Simulation summary

Crystal & Symmetry & Method & Surface energy γ [J/m2] & Φ [eV] \\
\hline
HfZr2N & Cmc21 & r²SCAN, for its lowest face & 1.81 & 3.39 \\